DFT results

1. F interstitial in amorphous In-Ga-Zn-O (In:Ga:Zn = 1:2:1), site of a threefold-coordinated fluoride anion at charge -1, F bound to Ga at 2.10 Å and In at 2.23 and 2.26 Å, EF at the bottom of the conduction band, with respect to ½F₂: DFT-HSE06 (remark: a learned potential made the glass; not checked against measurements; one site in one model) defect formation energy E^f[X^q] for q = -1 -3.07 eV
2. bixbyite O₃Y₂, Oᵢ, charge -1, spin 1/2, about C1 symmetry, nucleus: O with 4 Y at 2.23 to 2.30 Å, 2.71 Å from the atom with the most spin: DFT-HSE06 (remark: this charge is never the stable one) isotropic hyperfine interaction with the oxygen-17 nucleus -9.58 MHz, anisotropic ¹⁷O hyperfine coupling constant b (A∥ = a + 2b) -7.68 MHz, ¹⁷O quadrupolar coupling constant CQ -0.81 MHz, η 0.49, atomic spin population (Voronoi partitioning) 0.043 electrons, net s-electron spin within the atom's projector augmented-wave sphere 0.001 electrons
3. HCOO on CO-precovered Rh(111) (6.0 CO/nm²), surface cell area 1.01 nm²: rev-vdW-DF2 (remark: this method missed its lab check on clean surfaces) formation energy (gas-phase references: H₂O, CH₄, H₂) 1.09 eV, E_ads − E_ads(clean surface), positive if weaker -0.04 eV
4. amorphous HfO₂ with 6.7 OH/nm², reaction O-[C3H9Si]* + MoO2Cl2 → O-MoOCl2(O[C3H9Si])* at a full inhibitor layer of (dimethylamino)trimethylsilane (bound by SiMe3(NMe2) + H* → SiC3H9* + C2H7N; 2.5 per nm²), 1.19 nm² supercell: HSE06-D3(BJ)//r2SCAN+rVV10 (remark: not checked against measurements; an unconfirmed saddle; one patch of a glass that a learned potential made) energy of the transition state with respect to the separated reactants 0.36 eV, surface reaction barrier starting from the adsorbed state 1.79 eV
5. H-terminated Si(100)-(2×1) (one H per dimer atom), C atom (in C3H8N; bonded to 3 H and C) of the adsorbed product of the step Si-H* + Hf(NEtMe)4 → Si-NEtMe* + HfH(NEtMe)3, θ = 0.85 nm⁻²: HSE06 ΔSCF on r2SCAN+rVV10 geometries (remark: the product may have lower forms) C 1s core-level binding energy (CLBE, from the surface's pre-adsorption vacuum level, aligned to one measured peak) 289.48 eV
6. beta-N₄Si₃, O_N–B_Si complex, charge -1, spin 1/2, on the N site with 3 Si at a mean 1.74 Å, about C1 symmetry, nucleus: N with 1 B at 1.54 Å and 2 Si at 1.70 to 1.71 Å, 1.54 Å from the atom with the most spin: DFT-HSE06 (remark: this charge is never the stable one) a_iso(¹⁴N) 15.2 MHz, nitrogen-14 anisotropic hyperfine parameter (A∥ − a)/2 1.83 MHz, ¹⁴N quadrupole coupling constant e²qQ/h -2.39 MHz, η 0.51, atomic spin population (Voronoi partitioning) 0.043 electrons, net s-electron spin within the atom's projector augmented-wave sphere 0.004 electrons
7. cluster of 4 Pt atoms on Ti(0001), most stable configuration found, no reaction with the surface: DFT-PBEsol (remark: the same calculation in r2SCAN+rVV10 missed its lab check; includes a change of the slab's own moment; a larger cell may hold a lower, longer shape; the program warned about an electronic state; the slab's magnetism may be an artefact) per-atom dissociation energy of the supported cluster into isolated adatoms -0.06 eV, reaction energy for cluster(N) → cluster(N−1) + isolated adatom, all adsorbed -0.06 eV, excess energy per atom relative to the bulk metal -1.44 eV, cluster binding energy per atom with respect to atoms in vacuum (> 0 if bound) 7.85 eV, E_2 + E_2 − EN (adsorbed clusters, N the total number of atoms) 0.07 eV
8. amorphous SiO₂ with 4.1 OH groups/nm², N atom (bonded to 2 C and Hf, and to Si of the surface) of intact adsorbed Hf(NEtMe)4, θ = 0.69 nm⁻²: r2SCAN on r2SCAN+rVV10 geometries (remark: one small patch, and a learned potential made the glass; the surface is metastable, as it has a lower form; at best metastable, as a reacted form is lower) ground-state Bader charge of N -1.44 e, Bader charge on N in the core-hole state, including the charge of the hole -1.29 e, number of electrons gained by the adsorbate on core-hole formation from Bader analysis, which overestimates the charge transfer 0.15
9. Pca2_1 Hf₀.₅Zr₀.₅O₂ (011) slab in vacuum (8 cation layers), polar axis [001], Hf planes alternating with Zr planes, adsorbed F⁻ (positive face) and H⁺ (negative face), each at a coverage of 1 per 37 Å²: r2SCAN+rVV10 (remark: not checked against measurements; rough, as the bare film leaves this phase) reaction energy relative to the bare film per pair of charges added to the surfaces, with uptake of HF (negative if favorable) -1.920 eV
10. 4H-SiC(0001̄), otherwise H-terminated, reaction H(g) + Cl* → HCl(g) (abstraction by a radical) at a surface C atom, co-adsorbed H on an adjacent C, slab supercell with 0.98 nm² surface area per side: ωB97M-V//r2SCAN+rVV10 (remark: not checked against measurements) adsorption energy before reaction, E(adsorbed) − E(separated) 0.05 eV, E_rxn (separated products vs. separated reactants) -0.74 eV, ΔE_rxn from the separated reactants to the adsorbed products, prior to desorption -0.93 eV, desorption energy of the volatile product 0.20 eV
11. (Ga, Ta)-codoped t-Hf₀.₅Zr₀.₅O₂ (P42/nmc) with dopants on 3.12% and 3.12% of cation sites, respectively, relaxed lattice parameters and positions (zero stress), one Hf₁₅Zr₁₅GaTaO₆₄ SQS, no configurational averaging: r2SCAN+rVV10 effective number of nearest neighbors of Ta 5.8, mean Ta bond length 2.011 Å, effective number of nearest neighbors of O 3.2, mean O bond length 2.123 Å
12. CH2C(O)CHCCH adsorbed on Al/Ir-terminated IrAl(110): rev-vdW-DF2 net charge of the adsorbed species by Bader analysis -1.61 e, adsorption-induced work function shift Δφ for a surface area of 1.02 nm² per adsorbate -0.56 eV, wavenumber of the stiffest harmonic adsorbate mode 3094 1/cm
13. the gas-phase dissociative ionization e⁻ + CH2tBu → tBu + CH2⁺ + 2 e⁻, parent molecule: neopentyl radical: r2SCAN-D4//ωB97X-D3(BJ) (remark: not checked against measurements) Eth (thermochemical, 0 K) 14.32 eV
14. HfSiO₄ film on the Si(001) substrate, model's 2 Si atoms bonded to two Si, one H and one O in the Si in a stack: PBEsol on HSE06 geometries (remark: atoms' shifts narrowly missed their lab check; one small model of the interface; the frozen core made Si's shifts 12% too large in test molecules) mean initial-state Si 2p binding energy shift relative to the average in the Si interior 0.23 eV, minimum initial-state ΔBE(Si 2p) vs. mean line in the Si interior 0.16 eV, max. initial-state Si 2p BE shift (vs. mean BE in the Si interior) 0.31 eV
15. single Zn impurity atom in densified SiO₂ glass, averaged over cells with only the lowest-energy site of each counted: PBEsol on r2SCAN geometries (remark: not checked against measurements; the glass is a bond-switching model) (0/2+) transition level above the valence band 2.41 eV
16. the Al vacancy on Al-terminated D022 Al3Hf(112), top atoms shifted to the lowest form found in the cut's own cell: DFT-r2SCAN (remark: not checked against measurements; its lowest form is Hf vacancy plus Hf on Al's site) effective formation energy at 300 °C relative to the stoichiometric bulk crystal 1.05 eV
17. gas-phase reaction [Al(NEt2)3]2 → 2 Al(NEt2)3: a collision-limit estimate on PBE0-D3(BJ) (remark: not checked against measurements) common logarithm of an upper bound on the high-pressure-limit rate constant in s⁻¹ at 200 °C 2.4, common logarithm of an upper bound on the high-pressure-limit rate constant in s⁻¹ at 300 °C 5.9, common logarithm of an upper bound on the high-pressure-limit rate constant in s⁻¹ at 400 °C 8.2
18. Si4O5N2 on Si(001), Si dangling bond (backed by three Si, a centre of the Pb family) with added S near the interface, 0.9 Å into the Si from interface 1: TASK (remark: one site in one model; shallow levels aren't counted; a lower structure may be missing; the passivant also bonds to other atoms; a nearby site is lower; a lower state of another sort isn't counted; includes a wider rearrangement of the stack) charge state of lowest formation energy with EF at the silicon valence band edge 1 e, q at EF = E_CBM of Si -1 e
19. B₃BrLa₂ (space group P6̄m2), relaxed using the r2SCAN functional: DFT-r2SCAN Fermi velocity averaged over the Fermi surface 2.47 ×10⁵ m/s
20. gas-phase reaction IrCp(cod) + NH3 → Ir(NH2)(cod) + CpH, cod: 1,5-cyclooctadiene: transition-state theory on ωB97M(2)//ωB97M-V (remark: not checked against measurements; the saddle lies below the separated products; a species has a lower, rearranged form; the barrier from the reactants' complex may be much higher) log10(k_obs/s⁻¹) under pseudo-first-order conditions, 100 Pa co-reactant, 200 °C -18.8, log10(k_obs/s⁻¹) under pseudo-first-order conditions, 100 Pa co-reactant, 300 °C -14.0, log10(k_obs/s⁻¹) under pseudo-first-order conditions, 100 Pa co-reactant, 400 °C -10.6
21. Ag (space group Fm-3m), In on Ag's site: DFT-r2SCAN (remark: the same calculation in PBEsol missed its lab check) principal value of the isotropic elastic dipole tensor, P (positive = expansive) 2.6 eV
22. SiHBr₂(a) → SiBr₂(a) + H(a) on the Si-terminated (112) face of the tetragonal polymorph of WSi₂: RPBE//rev-vdW-DF2 reaction barrier measured from the adsorbed reactant 0.56 eV
23. hydrolytic Si–O scission in aqueous acid (H₃O⁺) of the Si(OH)₃-OGe(OH)₃ cluster representing the oxide of SiGe, 3 additional explicit H₂O, etchant at 1 mol L⁻¹, associative reaction path: ωB97M-V/C-PCM//B3LYP-D4 (remark: this method missed its lab check; in ωB97M-V/SMD it lies below a neighboring minimum, so is no barrier from that side; probably too high, as the hydronium must stay beside the bond) Gibbs free energy change from the isolated reactants to the second transition state (hydrogen transfer) at 25 °C 72.0 kJ/mol, ΔG(TS3, Si–O cleavage) vs. separated reactants at 25 °C 83.6 kJ/mol
24. clean α-Al₂O₃(0001) surface, Al atom (in C2H5Al; bonded to C, and to 3 O of the surface) of reacted AlEt3 (split into C2H5Al (on O) and 2 × C2H5 (on Al)), θ = 0.73 nm⁻²: r2SCAN ΔSCF on r2SCAN+rVV10 geometries (remark: its lab check passed, but had no case like this; its calibration, in a metal, may not carry over; other products may be lower) Al 2p3/2 core-level binding energy (CLBE, from the surface's pre-adsorption vacuum level, aligned to one measured peak) 78.73 eV